Relaxed structures from a DFT study of interstitial C near the interface of Al2O3 on 4H-SiC(0001)

They can include metastable forms and reference structures, such as a clean host or a free molecule. Learned potentials proposed many of the starting structures, and made any amorphous part.

A periodic cell (Al50C76H4O81Si75, charge -4), relaxed in r2SCAN:
286
Lattice="11.0974 0 0 -0.4268 11.0892 0 0.2194 0.2714 24.2736" pbc="T T T"
C 4.255 4.317 0.041
C 8.174 0.683 0.129
C 2.1 2.04 0.186
C 10.307 2.965 0.223
C 6.473 6.583 0.231
C 5.124 1.371 0.28
C 7.282 3.623 0.265
C 3.44 7.402 0.285
C 0.438 8.043 0.274
C 8.649 8.81 0.288
C 5.579 9.511 0.261
C 1.275 5.097 0.365
C 2.582 10.192 0.359
C -0.347 10.918 0.427
C 9.441 5.859 0.455
Si 4.716 6.056 0.708
Si 6.454 0.152 0.806
Si 3.384 0.85 0.825
Si 8.586 2.413 0.791
Si 5.542 3.143 0.77
Si 2.59 3.786 0.757
Si 6.865 8.299 0.834
Si 0.445 1.676 0.859
Si 7.699 5.343 0.895
Si 1.712 6.864 0.87
Si 8.965 10.548 0.907
Si 9.908 7.577 0.984
Si 3.9 9.067 0.983
Si 0.936 9.678 1.003
Si 10.696 4.613 1.061
C 6.441 0.189 2.743
C 8.574 2.406 2.744
C 5.561 3.147 2.721
C 2.585 3.866 2.725
C 4.715 6.094 2.695
C 3.44 0.918 2.768
C 0.444 1.661 2.785
C 7.704 5.36 2.801
C 1.747 6.838 2.796
C 6.887 8.32 2.762
C 8.985 10.551 2.802
C 10.695 4.622 2.896
C 9.854 7.591 2.862
C 3.895 9.061 2.86
C 0.897 9.77 2.878
Si 1.742 0.433 3.41
Si 9.838 1.19 3.409
Si 6.855 1.922 3.352
Si 3.866 2.646 3.365
Si 0.9 3.376 3.416
Si 8.97 4.121 3.43
Si 5.984 4.868 3.367
Si 3.026 5.594 3.359
Si 8.139 7.088 3.423
Si 5.168 7.81 3.386
Si 7.277 10.05 3.402
Si 4.305 10.799 3.406
Si 0.047 6.364 3.456
Si 2.187 8.553 3.458
Si 10.274 9.318 3.451
C 1.739 0.449 5.318
C 9.841 1.196 5.317
C 6.854 1.928 5.284
C 3.874 2.665 5.291
C 0.896 3.402 5.319
C 8.983 4.141 5.329
C 5.997 4.885 5.29
C 3.026 5.617 5.292
C 0.039 6.37 5.345
C 8.137 7.104 5.327
C 5.162 7.827 5.309
C 2.175 8.57 5.35
C 10.268 9.333 5.343
C 7.279 10.057 5.312
C 4.301 10.804 5.316
Si 6.429 0.206 5.929
Si 3.447 0.947 5.927
Si 0.46 1.681 5.929
Si 8.551 2.42 5.934
Si 5.579 3.164 5.913
Si 2.604 3.899 5.922
Si 10.703 4.638 5.933
Si 7.702 5.38 5.931
Si 4.727 6.112 5.933
Si 1.754 6.848 5.948
Si 9.845 7.605 5.946
Si 6.856 8.334 5.946
Si 3.885 9.073 5.941
Si 0.891 9.813 5.943
Si 8.983 10.563 5.941
C 6.423 0.21 7.825
C 3.446 0.959 7.822
C 0.459 1.692 7.817
C 8.548 2.432 7.832
C 5.587 3.181 7.816
C 2.603 3.914 7.82
C 10.702 4.652 7.822
C 7.714 5.4 7.822
C 4.729 6.13 7.84
C 1.75 6.86 7.839
C 9.847 7.621 7.826
C 6.854 8.351 7.846
C 3.876 9.09 7.844
C 0.891 9.819 7.834
C 8.983 10.576 7.83
Si 2.169 2.195 8.444
Si 10.267 2.924 8.432
Si 10.704 11.053 8.444
Si 8.114 0.704 8.469
Si 5.157 1.458 8.451
Si 7.286 3.693 8.47
Si 4.309 4.404 8.469
Si 1.318 5.138 8.458
Si 9.423 5.903 8.454
Si 6.441 6.622 8.484
Si 3.452 7.368 8.483
Si 0.461 8.09 8.465
Si 8.563 8.852 8.469
Si 5.573 9.581 8.5
Si 2.594 10.328 8.475
C 5.152 1.481 10.323
C 2.164 2.219 10.341
C 10.259 2.931 10.309
C 9.443 5.938 10.326
C 10.706 11.055 10.326
C 8.088 0.713 10.372
C 7.301 3.728 10.382
C 4.312 4.406 10.378
C 1.317 5.138 10.35
C 6.453 6.63 10.382
C 3.445 7.379 10.384
C 0.47 8.091 10.358
C 8.562 8.878 10.35
C 5.558 9.584 10.413
C 2.585 10.354 10.381
Si 0.452 1.704 10.896
Si 8.549 2.446 10.883
Si 10.689 4.673 10.942
Si 6.356 0.224 11.049
Si 3.45 1.012 10.963
Si 5.609 3.183 11.002
Si 2.594 3.933 10.972
Si 4.741 6.145 10.981
Si 1.741 6.847 10.992
Si 9.85 7.662 10.994
Si 6.86 8.362 11.024
Si 3.846 9.108 11.046
Si 0.88 9.815 10.965
Si 8.984 10.605 10.952
Si 7.784 5.469 11.059
H 0.443 1.693 12.379
O 8.507 2.422 12.538
O 10.612 4.66 12.528
H 4.711 6.121 12.473
O 3.507 1.171 12.597
O 2.657 3.967 12.64
O 1.825 6.784 12.633
O 9.757 7.867 12.644
O 6.926 8.254 12.62
O 0.813 9.628 12.602
O 9.114 10.746 12.579
O 6.103 0.282 12.665
O 5.684 3.113 12.651
O 8.056 5.633 12.691
O 3.689 9.214 12.687
Al 8.163 7.528 13.622
Al 9.612 1.14 13.74
Al 7.024 2.444 13.677
Al 9.342 4.308 13.69
Al 10.272 9.477 13.747
Al 4.211 10.969 13.745
Al 3.553 2.717 13.759
Al 2.115 8.675 13.77
Al 2.524 5.526 13.902
O 10.271 2.763 14.234
O 10.559 11.24 14.41
O 7.974 1.089 14.527
O 2.613 10.385 14.502
O 7.754 3.838 14.583
O 4.758 1.686 14.653
O 2.032 1.979 14.715
O 3.786 4.367 14.738
O 2.877 7.183 14.701
O 8.791 8.953 14.652
Al 1.586 0.202 14.89
O 1.176 4.776 14.923
O 0.525 8.794 14.866
Al 0.673 3.048 15.073
O 9.686 5.47 15.066
O 7.536 6.963 15.228
O 5.284 10.359 15.278
Al 7.712 5.275 15.681
Al 7.166 0.208 15.778
Al 0.1 5.798 15.91
Al 8.185 8.489 16.3
Al 4.742 1.583 16.398
Al 4.351 4.55 16.408
O 6.143 4.538 16.498
Al 2.99 7.33 16.456
O 0.743 10.843 16.643
O 6.456 1.629 16.686
O 0.093 2.557 16.697
O 1.112 7.039 16.732
O 4.711 7.793 16.744
Al 0.479 8.779 16.72
Al 4.456 9.625 16.761
O 7.59 10.22 16.875
O 2.612 9.056 16.956
O 9.783 8.575 17.146
O 3.699 11.256 17.125
O 3.188 5.665 17.217
O 4.061 2.983 17.257
O 8.528 4.915 17.305
Al 7.111 3.186 17.377
O 0.087 5.002 17.511
Al 0.467 1.119 17.619
O 8.695 2.408 17.598
Al 9.975 3.68 17.617
O 7.298 7.499 17.761
Al 2.19 10.674 17.831
O 2.075 1.321 18.291
Al 1.663 5.574 18.265
Al 5.499 7.724 18.343
O 5.518 9.565 18.321
Al 8.404 6.317 18.471
O 0.618 9.052 18.604
Al 7.046 10.365 18.63
Al 3.213 2.567 18.782
O 10.461 0.523 18.859
O 6.599 3.472 19.025
O 2.077 3.927 19.027
Al 9.955 8.839 19.001
Al 9.044 1.691 19.265
O 10.259 3.137 19.286
O 7.329 0.918 19.381
O 9.731 7.098 19.354
O 5.524 6.346 19.547
O 3.745 8.018 19.523
O 8.254 9.453 19.546
O 2.572 10.263 19.477
O 1.552 6.668 19.674
Al 2.016 8.527 19.746
O 4.445 1.575 19.765
O 8.084 5.415 19.919
Al 0.734 3.368 20.052
Al 6.375 4.921 20.147
Al 6.068 2.279 20.22
Al 3.41 11.234 20.597
Al 10.948 0.446 20.714
O 1.033 1.811 20.71
Al 4.41 7.1 20.808
O 5.109 3.792 20.866
O 10.27 9.692 20.899
O 9.355 1.197 21.037
Al 9.409 6.272 20.981
O 0.369 4.665 21.11
Al 8.509 9.26 21.388
Al 1.395 6.16 21.453
O 3.312 5.961 21.602
O 1.715 8.797 21.572
O 8.258 7.497 21.655
O 4.368 10.253 21.676
O 7.137 2.359 21.794
O 2.72 3.317 21.835
O 10.889 7.066 21.801
O 5.698 7.906 21.773
O 7.159 10.342 21.947
O 2.793 0.386 21.978
O 6.589 5.269 21.98
Al 4.016 4.38 22.18
O 9.177 4.734 22.16
Al 8.162 0.929 22.329
Al 1.998 1.876 22.384
O 0.22 0.712 22.519
Al 0.068 8.777 22.513
Al 7.613 3.966 22.592
Al 6.888 6.877 22.551
Al 5.647 9.519 22.558
Al 10.786 4.306 22.75
Al 2.806 9.803 22.709
O 9.288 9.21 23.146
O 1.13 5.324 23.22
O 3.643 8.222 23.204
C -0.005 10.807 23.319
H 5.309 1.634 23.453
H 9.723 6.249 23.647

A periodic cell (Al50C76H4O81Si75), relaxed in r2SCAN:
286
Lattice="11.0974 0 0 -0.4268 11.0892 0 0.2194 0.2714 24.2736" pbc="T T T"
C 8.162 0.726 0.123
C 4.31 4.381 0.11
C 2.249 2.11 0.185
C 10.329 2.99 0.216
C 7.313 3.676 0.24
C 6.481 6.634 0.249
C 0.424 8.126 0.224
C 5.165 1.414 0.302
C 3.433 7.406 0.308
C 8.652 8.854 0.306
C 5.569 9.547 0.284
C 2.605 10.215 0.342
C -0.353 11.055 0.257
C 1.275 5.138 0.36
C 9.455 5.906 0.443
Si 6.48 0.19 0.837
Si 0.469 1.716 0.822
Si 8.596 2.445 0.799
Si 5.598 3.182 0.817
Si 2.645 3.913 0.839
Si 4.749 6.115 0.775
Si 3.487 0.831 0.904
Si 7.717 5.391 0.908
Si 1.697 6.917 0.877
Si 6.882 8.343 0.862
Si 0.902 9.791 0.941
Si 8.997 10.613 0.86
Si 9.902 7.627 1.004
Si 3.909 9.082 1.02
Si 10.699 4.655 1.066
C 6.464 0.226 2.75
C 0.494 1.711 2.731
C 8.596 2.448 2.733
C 5.593 3.189 2.733
C 2.612 3.915 2.739
C 4.735 6.143 2.716
C 3.466 0.952 2.779
C 7.723 5.403 2.799
C 1.743 6.884 2.783
C 6.903 8.366 2.768
C 0.893 9.832 2.821
C 9.018 10.599 2.764
C 10.709 4.661 2.889
C 9.872 7.631 2.86
C 3.902 9.095 2.866
Si 1.757 0.471 3.409
Si 9.869 1.231 3.388
Si 6.884 1.958 3.37
Si 3.9 2.69 3.386
Si 0.915 3.424 3.42
Si 8.986 4.162 3.438
Si 6.009 4.913 3.389
Si 3.04 5.655 3.38
Si 8.156 7.13 3.435
Si 5.189 7.856 3.411
Si 2.181 8.604 3.447
Si 10.286 9.366 3.442
Si 7.313 10.095 3.403
Si 4.337 10.828 3.429
Si 0.054 6.402 3.469
C 1.756 0.488 5.305
C 9.87 1.238 5.295
C 6.878 1.967 5.283
C 3.894 2.706 5.29
C 0.912 3.439 5.311
C 9.001 4.181 5.326
C 6.017 4.927 5.293
C 3.039 5.662 5.292
C 0.053 6.406 5.347
C 8.156 7.143 5.327
C 5.18 7.872 5.312
C 2.182 8.614 5.334
C 10.288 9.372 5.329
C 7.307 10.099 5.303
C 4.322 10.842 5.317
Si 6.455 0.244 5.928
Si 3.464 0.985 5.926
Si 0.479 1.72 5.933
Si 8.577 2.46 5.933
Si 5.603 3.204 5.916
Si 2.618 3.94 5.926
Si 10.719 4.674 5.943
Si 7.723 5.42 5.939
Si 4.745 6.155 5.936
Si 9.863 7.645 5.95
Si 6.878 8.377 5.948
Si 3.897 9.112 5.941
Si 0.903 9.853 5.943
Si 9.009 10.604 5.935
Si 1.763 6.891 5.952
C 6.446 0.248 7.817
C 3.462 0.995 7.813
C 0.478 1.728 7.821
C 8.571 2.469 7.827
C 5.606 3.219 7.81
C 2.614 3.951 7.819
C 10.717 4.685 7.831
C 7.732 5.436 7.825
C 4.746 6.171 7.831
C 1.763 6.898 7.841
C 9.866 7.657 7.829
C 6.873 8.389 7.839
C 3.892 9.126 7.838
C 0.908 9.856 7.83
C 9.008 10.612 7.822
Si 5.174 1.494 8.432
Si 2.189 2.228 8.445
Si 10.284 2.956 8.445
Si 4.323 4.446 8.448
Si 10.724 11.087 8.448
Si 8.142 0.742 8.455
Si 7.307 3.728 8.468
Si 1.329 5.175 8.464
Si 9.439 5.937 8.462
Si 6.458 6.66 8.479
Si 3.467 7.404 8.474
Si 0.476 8.129 8.467
Si 8.581 8.888 8.465
Si 5.596 9.619 8.485
Si 2.61 10.365 8.462
C 5.171 1.516 10.304
C 10.272 2.955 10.331
C 4.319 4.451 10.346
C 9.454 5.966 10.339
C 8.577 8.906 10.348
C 10.728 11.083 10.335
C 8.123 0.746 10.354
C 2.191 2.244 10.354
C 7.314 3.759 10.392
C 1.325 5.173 10.371
C 6.465 6.667 10.374
C 3.459 7.413 10.38
C 0.485 8.127 10.37
C 5.584 9.627 10.401
C 2.606 10.385 10.368
Si 0.473 1.73 10.913
Si 8.556 2.47 10.908
Si 5.608 3.231 10.94
Si 2.612 3.966 10.948
Si 9.003 10.627 10.941
Si 6.407 0.275 10.994
Si 3.479 1.029 10.953
Si 10.691 4.695 10.962
Si 4.759 6.179 10.967
Si 1.756 6.885 10.981
Si 9.859 7.689 10.991
Si 6.875 8.393 11.023
Si 3.874 9.141 10.994
Si 0.906 9.85 10.968
Si 7.787 5.505 11.064
H 0.498 1.697 12.392
H 4.716 6.144 12.461
O 6.197 0.386 12.631
O 3.599 1.123 12.624
O 8.447 2.416 12.57
O 5.576 3.167 12.613
O 2.723 3.991 12.626
O 10.588 4.654 12.55
O 9.761 7.886 12.649
O 6.92 8.278 12.624
O 0.886 9.663 12.624
O 9.114 10.734 12.579
O 8.026 5.67 12.702
O 1.855 6.851 12.654
O 3.734 9.267 12.654
Al 4.263 10.88 13.519
Al 3.927 2.876 13.57
Al 8.138 7.469 13.594
Al 6.896 2.316 13.714
Al 9.319 4.156 13.671
Al 2.044 8.521 13.694
Al 10.221 9.45 13.722
Al 9.586 1.071 13.775
Al 2.543 5.484 13.896
O 10.31 2.668 14.187
O 10.545 11.161 14.439
O 7.971 1.021 14.61
O 5.038 1.871 14.607
O 7.716 3.752 14.584
O 2.723 10.206 14.648
O 3.887 4.443 14.678
O 8.746 8.943 14.655
O 2.084 1.812 14.828
O 2.878 7.156 14.762
O 0.504 8.719 14.82
O 1.233 4.672 14.945
Al 1.162 11.179 14.88
Al 0.722 2.91 15.042
O 9.689 5.312 15.076
O 5.198 10.416 15.116
O 7.586 6.898 15.251
Al 7.795 5.186 15.676
Al 6.665 11.221 15.801
Al 0.094 5.635 15.917
Al 3.881 9.671 16.093
Al 4.694 1.486 16.279
Al 4.396 4.527 16.349
Al 8.179 8.448 16.269
O 6.168 4.492 16.544
Al 2.9 7.247 16.521
Al 0.441 8.72 16.642
O 0.689 10.73 16.642
O 11.09 2.466 16.652
O 6.359 1.476 16.814
O 1.032 6.941 16.763
O 4.586 8.037 16.821
O 2.384 8.964 16.985
O 7.311 10.055 16.959
O 3.999 2.925 17.07
O 3.546 11.172 17.064
O 9.775 8.64 17.16
O 8.61 4.935 17.333
O 3.213 5.615 17.267
Al 6.992 3.075 17.427
Al 0.279 0.981 17.527
O 0.11 4.859 17.55
Al 9.94 3.58 17.627
O 8.588 2.402 17.715
O 7.323 7.479 17.735
Al 2.03 10.583 17.924
Al 5.647 7.725 18.213
O 1.908 1.268 18.304
Al 1.639 5.431 18.285
Al 8.485 6.337 18.436
Al 3.133 2.535 18.507
O 10.19 0.237 18.591
Al 7.012 10.359 18.733
O 0.641 9.166 18.761
O 6.421 3.497 19.037
Al 9.882 9.091 18.975
O 5.523 9.405 19.018
O 2.068 3.803 19.091
Al 9.075 1.51 19.296
O 10.335 2.872 19.264
O 9.723 7.217 19.36
O 7.278 0.895 19.499
O 5.346 6.445 19.521
O 8.201 9.445 19.623
O 2.676 10.558 19.63
O 1.517 6.495 19.731
O 4.184 1.781 19.786
O 7.995 5.504 19.886
O 3.388 8.18 20.03
Al 1.576 8.308 20.015
Al 4.155 9.742 20.037
Al 0.755 3.037 20.054
Al 6.291 4.983 20.107
Al 5.946 2.332 20.28
Al 2.878 0.916 20.653
O 1.144 1.412 20.737
Al 9.347 6.338 20.942
Al 4.356 7.054 20.939
O 5.087 3.813 20.992
O 10.223 9.679 21.006
O 9.467 1.14 21.183
O 0.515 4.291 21.203
Al 8.457 9.277 21.429
Al 10.999 0.316 21.463
Al 1.405 5.855 21.487
O 3.296 5.832 21.635
O 10.991 7 21.7
O 8.238 7.515 21.684
O 1.521 9.131 21.669
O 4.221 10.283 21.725
O 7.149 2.41 21.775
O 5.653 7.982 21.789
O 6.528 5.35 21.972
O 7.107 10.387 21.969
O 9.199 4.777 22.078
O 2.837 3.266 22.278
Al 8.124 0.978 22.371
O 2.998 1.11 22.445
Al 4.209 4.47 22.378
Al 7.612 4.033 22.562
Al 6.862 6.943 22.59
Al -0.057 8.656 22.559
Al 5.631 9.602 22.623
Al 10.747 4.226 22.769
Al 2.792 9.658 22.828
C 2.729 2.243 23.033
O 0.002 11.193 23.089
O 1.104 5.287 23.228
O 3.55 8.087 23.168
O 9.292 9.173 23.153
H 5.36 1.661 23.476
H 9.723 6.263 23.632

A periodic cell (Al50C76H4O81Si75, charge -2), relaxed in r2SCAN:
286
Lattice="11.0974 0 0 -0.4268 11.0892 0 0.2194 0.2714 24.2736" pbc="T T T"
C 4.242 4.43 0.125
C 8.126 0.783 0.158
C 6.448 6.684 0.236
C 0.408 8.2 0.193
C 11.071 0.109 0.335
C 5.121 1.497 0.276
C 2.043 2.265 0.265
C 10.262 3.076 0.342
C 7.278 3.724 0.267
C 3.43 7.507 0.318
C 8.628 8.914 0.319
C 5.548 9.616 0.28
C 2.574 10.327 0.267
C 1.249 5.234 0.407
C 9.414 5.977 0.448
Si 6.438 0.261 0.817
Si 3.4 0.974 0.796
Si 8.559 2.507 0.839
Si 5.556 3.249 0.811
Si 4.712 6.177 0.763
Si 2.593 4.017 0.919
Si 7.687 5.443 0.902
Si 1.682 7.009 0.868
Si 6.85 8.403 0.85
Si 0.86 9.908 0.853
Si 8.941 10.679 0.914
Si 0.365 1.829 0.986
Si 9.875 7.693 0.989
Si 3.868 9.201 0.99
Si 10.645 4.732 1.072
C 3.41 1.037 2.74
C 5.55 3.251 2.745
C 4.7 6.204 2.721
C 6.414 0.293 2.753
C 8.547 2.504 2.781
C 2.571 3.99 2.801
C 7.688 5.463 2.808
C 1.716 6.962 2.787
C 6.863 8.423 2.771
C 0.846 9.913 2.782
C 8.959 10.654 2.815
C 0.428 1.785 2.858
C 10.677 4.74 2.916
C 9.845 7.695 2.86
C 3.86 9.178 2.855
Si 1.717 0.541 3.409
Si 9.81 1.287 3.441
Si 6.838 2.018 3.38
Si 3.858 2.751 3.391
Si 8.954 4.224 3.448
Si 5.974 4.974 3.389
Si 3.007 5.731 3.394
Si 8.123 7.19 3.427
Si 5.145 7.926 3.394
Si 2.139 8.688 3.422
Si 10.251 9.431 3.434
Si 7.256 10.153 3.41
Si 4.281 10.911 3.403
Si 0.867 3.5 3.466
Si 0.024 6.471 3.471
C 1.727 0.541 5.317
C 9.824 1.29 5.341
C 6.838 2.022 5.301
C 3.859 2.761 5.306
C 8.969 4.237 5.346
C 5.984 4.982 5.304
C 3.007 5.724 5.309
C 8.125 7.199 5.331
C 5.143 7.929 5.309
C 2.147 8.677 5.326
C 10.258 9.428 5.333
C 7.263 10.152 5.318
C 4.283 10.905 5.311
C 0.878 3.504 5.352
C 0.024 6.467 5.358
Si 6.415 0.298 5.929
Si 3.431 1.039 5.929
Si 0.447 1.772 5.941
Si 8.537 2.516 5.948
Si 5.568 3.258 5.924
Si 2.588 3.998 5.938
Si 7.691 5.474 5.944
Si 4.715 6.213 5.937
Si 9.833 7.701 5.949
Si 6.842 8.429 5.945
Si 3.863 9.172 5.927
Si 0.872 9.908 5.942
Si 8.972 10.652 5.943
Si 10.686 4.736 5.955
Si 1.733 6.953 5.952
C 6.418 0.294 7.824
C 3.437 1.041 7.821
C 0.453 1.771 7.832
C 8.54 2.518 7.845
C 5.578 3.267 7.824
C 2.591 3.999 7.835
C 10.691 4.734 7.844
C 7.703 5.482 7.837
C 4.72 6.217 7.84
C 1.738 6.946 7.847
C 9.839 7.702 7.834
C 6.845 8.433 7.844
C 3.867 9.173 7.835
C 0.881 9.9 7.833
C 8.98 10.652 7.833
Si 5.149 1.54 8.438
Si 10.259 3 8.446
Si 8.117 0.784 8.457
Si 2.164 2.272 8.451
Si 7.277 3.773 8.484
Si 4.3 4.491 8.463
Si 1.305 5.221 8.472
Si 9.412 5.982 8.467
Si 6.43 6.707 8.484
Si 3.443 7.45 8.474
Si 0.452 8.173 8.469
Si 8.554 8.928 8.469
Si 5.571 9.664 8.484
Si 2.586 10.406 8.458
Si 10.7 11.128 8.451
C 5.153 1.55 10.309
C 10.256 2.989 10.327
C 9.432 5.998 10.343
C 10.714 11.114 10.34
C 8.111 0.779 10.356
C 2.174 2.276 10.359
C 7.29 3.792 10.414
C 4.303 4.485 10.367
C 1.306 5.206 10.383
C 6.441 6.707 10.379
C 3.441 7.45 10.38
C 0.467 8.161 10.371
C 8.559 8.937 10.351
C 5.57 9.666 10.406
C 2.59 10.413 10.361
Si 3.462 1.051 10.943
Si 0.455 1.763 10.911
Si 8.546 2.503 10.905
Si 8.99 10.653 10.945
Si 6.396 0.315 10.991
Si 5.583 3.257 10.979
Si 2.596 3.995 10.962
Si 10.668 4.726 10.964
Si 4.738 6.218 10.974
Si 1.74 6.918 10.987
Si 9.844 7.719 10.987
Si 6.859 8.429 11.033
Si 3.862 9.177 10.995
Si 0.896 9.88 10.971
Si 7.761 5.543 11.07
H 0.475 1.73 12.389
O 10.553 4.656 12.549
H 4.695 6.187 12.469
O 6.219 0.445 12.634
O 3.577 1.113 12.605
O 8.468 2.426 12.565
O 5.547 3.141 12.649
O 2.712 3.994 12.638
O 9.761 7.895 12.643
O 6.919 8.317 12.633
O 3.747 9.29 12.65
O 0.904 9.686 12.625
O 9.113 10.735 12.579
O 7.981 5.725 12.698
O 1.852 6.87 12.655
Al 3.835 2.784 13.623
Al 8.123 7.462 13.594
Al 4.291 10.929 13.565
Al 6.914 2.266 13.678
Al 9.332 4.107 13.691
Al 2.088 8.515 13.686
Al 10.242 9.419 13.734
Al 9.616 1.045 13.784
Al 2.573 5.454 13.91
O 10.332 2.642 14.2
O 10.574 11.139 14.427
O 8.001 0.991 14.593
O 4.97 1.715 14.6
O 7.716 3.726 14.554
O 2.779 10.206 14.645
O 2.115 1.814 14.742
O 3.881 4.351 14.715
O 2.952 7.122 14.73
O 8.768 8.906 14.662
O 0.547 8.7 14.798
Al 1.201 11.151 14.842
O 1.239 4.653 14.921
Al 0.749 2.895 15.049
O 9.695 5.282 15.069
O 5.295 10.325 15.083
O 7.586 6.86 15.246
Al 7.795 5.141 15.679
Al 6.739 11.157 15.8
Al 0.102 5.61 15.909
Al 3.99 9.587 16.069
Al 4.763 1.431 16.316
Al 8.211 8.375 16.282
Al 4.424 4.445 16.383
Al 2.958 7.19 16.496
O 6.197 4.419 16.553
Al 0.489 8.665 16.637
O 0.753 10.685 16.59
O 0.077 2.434 16.657
O 1.087 6.898 16.694
O 6.435 1.434 16.776
O 4.656 7.965 16.817
O 2.453 8.907 16.921
O 7.4 9.995 16.95
O 3.675 11.078 17.046
O 4.061 2.841 17.127
O 9.819 8.505 17.134
O 3.255 5.564 17.239
O 8.621 4.86 17.314
Al 0.365 0.937 17.522
Al 7.053 3.013 17.469
O 0.134 4.832 17.522
Al 9.98 3.533 17.642
O 8.647 2.35 17.721
O 7.376 7.397 17.752
Al 2.128 10.528 17.823
O 2.029 1.163 18.237
Al 5.696 7.651 18.243
Al 1.685 5.367 18.264
O 10.237 0.248 18.513
Al 8.5 6.216 18.465
Al 3.203 2.443 18.592
O 0.664 9.027 18.667
Al 7.176 10.296 18.749
O 2.127 3.753 19.011
Al 9.964 8.824 18.969
O 5.675 9.351 18.991
O 6.408 3.372 19.063
O 10.356 2.923 19.292
Al 9.195 1.456 19.351
O 9.769 7.041 19.365
O 7.367 0.819 19.496
O 5.451 6.309 19.508
O 2.702 10.327 19.508
O 1.583 6.474 19.643
O 8.373 9.374 19.637
O 3.596 8.069 19.831
Al 1.783 8.254 19.846
O 4.184 1.606 19.886
O 8.058 5.327 19.892
Al 0.799 3.126 20.049
Al 4.271 9.682 19.965
Al 6.349 4.852 20.166
Al 6 2.208 20.35
Al 2.774 0.672 20.61
O 1.189 1.522 20.6
Al 4.428 6.949 20.883
Al 9.367 6.126 21.005
O 9.608 0.97 21.128
O 5.135 3.712 21.052
O 0.67 4.412 21.15
O 10.403 9.575 21.129
Al 1.424 6.033 21.502
Al 8.567 9.231 21.469
Al 0.22 0.266 21.57
O 3.357 5.775 21.619
O 1.676 8.332 21.631
O 4.269 10.251 21.628
O 8.284 7.439 21.657
O 5.682 7.906 21.745
O 7.259 2.318 21.777
O 10.849 6.81 21.77
O 1.64 10.856 21.909
O 6.674 5.263 21.979
O 7.163 10.3 21.992
O 9.376 4.536 22.105
O 2.935 2.953 22.316
Al 8.292 0.888 22.368
Al 4.124 4.317 22.377
Al -0.029 8.431 22.487
Al 7.754 3.94 22.586
Al 6.897 6.891 22.564
Al 5.602 9.535 22.617
Al 2.686 9.662 22.692
Al 11.12 3.93 22.788
O 11.026 0.628 23.231
C 1.927 2.858 23.159
O 3.701 8.245 23.202
O 9.309 9.144 23.188
O 1.221 5.333 23.257
H 5.351 1.762 23.45
H 9.73 6.225 23.636
